First-principles data

Calculations on CrMoO(PO4) [C2/c, #15] with r2SCAN+rVV10 yield a total magnetic moment per atom of 0.12 μ_B/atom. Calculations on LaZrZn7 [R-3m] with r2SCAN yield a total magnetic moment per atom of 0.00 μ_B/atom. Calculations on K3Bi4Se8 [R-3m, #166] with r2SCAN+rVV10 yield a total magnetic moment per atom of 0.00 μ_B/atom. Calculations on Li2NiF6 [P42/mnm, #136] with r2SCAN+U yield a total magnetic moment per atom of 0.00 μ_B/atom. With r2SCAN, we obtain for LiMg2OsH5 [P4/nmm] a total magnetic moment per atom of 0.00 μ_B/atom. With r2SCAN, we obtain for InTa3O9 [P-1, #2] a total magnetic moment per atom of 0.00 μ_B/atom. Calculations on Mg4NiO5 [R-3m, #166] with r2SCAN+U (remark: the magnetic order is undecided) yield a total magnetic moment per atom of 0.20 μ_B/atom. With r2SCAN+rVV10, we obtain for strontium metaborate (SrB2O4) [Aea2, #41] a total magnetic moment per atom of 0.00 μ_B/atom. Calculations on tantalum diselenide (TaSe2) [Pnma, #62] with PBE yield a total magnetic moment per atom of 0.00 μ_B/atom. Calculations on NaLuO2 [R-3m, #166] with r2SCAN yield a total magnetic moment per atom of 0.00 μ_B/atom. Calculations on LiOH·H2O [C2/m] with r2SCAN+D4 yield a total magnetic moment per atom of 0.00 μ_B/atom. Calculations on pyrite-type silica with r2SCAN yield a total magnetic moment per atom of 0.00 μ_B/atom. Calculations on L12 LaPb3 with PBE yield a total magnetic moment per atom of 0.00 μ_B/atom. With r2SCAN, we obtain for Nb5O11 [P-4m2, #115] a total magnetic moment per atom of 0.13 μ_B/atom. Calculations on CuAuS4 [P21/m, #11] with r2SCAN+rVV10 yield a total magnetic moment per atom of 0.00 μ_B/atom. With PBE, we obtain for Cs2AgFeF6 [Fm-3m] a total magnetic moment per atom of 0.00 μ_B/atom.